Computed values

a Ga vacancy with added H near the interface of Al2O3 on GaN(0001), 0.8 Å into the GaN from interface 1, the Ga face, (0001), of GaN against Al2O3 by DFT-HSE06 (remark: one site in one model; includes a wider rearrangement of the stack; not checked against measurements) → binding energy of H relative to a free H atom (positive if bound), charge state -2 before and after binding 4.86 eV, H binding energy relative to the gas-phase atom (positive when bound, electron chemical potential at the GaN CBM) 3.83 eV
C_O with an additional H near the a-SiO2/a-InGaZnO4 interface, model 2, 1.7 Å into the amorphous SiO2 from interface 1 by DFT-HSE06 (remark: one site in one model; includes a wider rearrangement of the stack; an unsure charge correction; the passivant doesn't stay bonded at the defect; not checked against measurements) → binding energy of H relative to a free H atom (positive if bound), charge state +4 before and after binding 2.75 eV, binding energy of H relative to a free H atom (positive if bound), charge state +3 before and after binding 2.73 eV
defect complex of C_O and H near the interface of amorphous HfO2 on amorphous In3GaZn2O8, 0.5 Å into the amorphous In3GaZn2O8 from interface 1 by DFT-r2SCAN (remark: one site in one model; not checked against measurements) → binding energy of H relative to a free H atom (positive if bound), charge state -1 before and after binding 4.07 eV
B on Si's site with added H near the interface of pseudomorphic Si0.75Ge0.25 on Si(001), 3.4 Å into the Si from interface 1 by DFT-HSE06 (remark: one site in one model; the passivant doesn't stay bonded at the defect; not checked against measurements) → binding energy of H relative to a free H atom (positive if bound), charge state -1 before and after binding 0.33 eV
O on N's site with added H near the interface of Si3N4 on the polar faces of GaN, 1.4 Å into the GaN from interface 1, the Ga face, (0001), of GaN against Si3N4 by DFT-r2SCAN (remark: one site in one model; includes a wider rearrangement of the stack; not checked against measurements) → binding energy of H relative to a free H atom (positive if bound), charge state +1 before and after binding -0.10 eV
B on Si's site with added H near the interface of SiO2 on Si0.75Ge0.25(001) strained to Si, 3.5 Å into the Si0.75Ge0.25 from interface 1 by DFT-r2SCAN (remark: one site in one model; not checked against measurements) → binding energy of H relative to a free H atom (positive if bound), charge state -1 before and after binding 1.22 eV, energy cost of removing the bound H as a free atom with the Fermi energy at the valence band edge E_v of Si0.75Ge0.25 1.99 eV, hydrogen binding energy referenced to the isolated atom (Fermi energy at the center of the Si0.75Ge0.25 bandgap, positive if favorable) 1.70 eV, H binding energy relative to the gas-phase atom (positive when bound, electron chemical potential at the Si0.75Ge0.25 CBM) 1.42 eV
O-deficient site (V_O) with added H close to the a-La2O3/a-SiO2 interface, 0.3 Å into the amorphous SiO2 from interface 1 by HISS (remark: one site in one model; includes a wider rearrangement of the stack; its depth differs with its charge; not checked against measurements) → energy released on binding a free H atom, with the Fermi level at the conduction-band minimum of amorphous La2O3 3.13 eV
defect complex of N_O and H near the interface of amorphous Al2O3 on amorphous InGaZn4O7, 2.2 Å into the amorphous InGaZn4O7 from interface 1 by DFT-HSE06 (remark: one site in one model; not checked against measurements) → binding energy of H relative to a free H atom (positive if bound), charge state 0 before and after binding 4.21 eV, energy released on binding a free H atom, with the Fermi level at the conduction-band minimum of amorphous InGaZn4O7 3.49 eV
(V_O + H) complex near the interface of Al-doped HfO2/SiO2 on Si(001), 0.5 Å into the amorphous SiO2 from interface 2, the first interface of SiO2 with HfO2 by DFT-r2SCAN (remark: one site in one model; the passivant doesn't stay bonded at the defect; not checked against measurements) → energy gained on binding a free hydrogen atom when the Fermi level lies at the conduction band minimum of silicon 2.45 eV
an O vacancy with added H near the interface of SiO2 on the polar faces of GaN, 1.4 Å into the amorphous SiO2 from interface 2, the N face, (000-1), of GaN against SiO2 by DFT-HSE06 (remark: one site in one model; includes a wider rearrangement of the stack; the passivant doesn't stay bonded at the defect; a nearby site is lower; a lower state of another sort isn't counted; not checked against measurements) → binding energy of H relative to a free H atom (positive if bound), charge state +2 before and after binding 1.06 eV, energy cost of removing the bound H as a free atom with the Fermi energy at the valence band edge E_v of GaN 3.71 eV, hydrogen binding energy referenced to the isolated atom (Fermi energy at the center of the GaN bandgap, positive if favorable) 2.11 eV
near-interface V_O–H defect in the o-Hf0.5Zr0.5O2(100)/a-Al2O3 stack, 0.0 Å into the amorphous Al2O3 from interface 1 by DFT-r2SCAN (remark: one site in one model; a lower structure may be missing; the passivant doesn't stay bonded at the defect; its depth differs with its charge; not checked against measurements) → binding energy of H relative to a free H atom (positive if bound), charge state +2 before and after binding 1.22 eV, binding energy (positive if bound) relative to a free H atom (Fermi level at the VBM of orthorhombic Hf0.5Zr0.5O2) 5.09 eV, binding energy (positive if bound) relative to a free H atom (Fermi level at mid-gap of orthorhombic Hf0.5Zr0.5O2) 2.87 eV
P on Si's site with added H near the interface of Si3N4 on Si(001), 9.3 Å into the Si from interface 1 by HISS (remark: one site in one model; the passivant doesn't stay bonded at the defect; not checked against measurements) → binding energy E_b with respect to a free H atom (E_F at the Si VBM, E_b > 0 if bound) 1.17 eV
complex of added H and an O dangling bond (two Hf nearest neighbors) in the vicinity of the a-HfO2/single-layer MoS2 interface, 1.2 Å into the amorphous HfO2 from interface 2 by HISS (remark: one site in one model; the defect moves or rebonds away from this site; a lower structure may be missing; not checked against measurements) → E_b relative to an isolated H atom (positive if bound), E_F at the valence-band maximum of monolayer MoS2 4.19 eV